Calculations on a surface N atom (bonded to 2 H and Si, and to Hf of the adsorbate; donating an H bond to N; level with the adsorbate-free surface's top heavy atom; one of 3 alike) beside the adsorbed product of the step N-H* + HfCl4 → N-HfCl3* + HCl on β-Si3N4(0001) (6.0 NH2/nm², 6.0 NH/nm²) (coverage 0.67 per nm²) with r2SCAN on r2SCAN+rVV10 geometries (remark: the product may have lower forms) yield an atoms-in-molecules (AIM) charge on N in the ground state of -1.65 e, a QTAIM charge of N in the presence of the core hole, including the hole's charge of -1.48 e and a highest minus lowest initial-state N 1s core-level shift (CLS) among like atoms of 0.28 eV.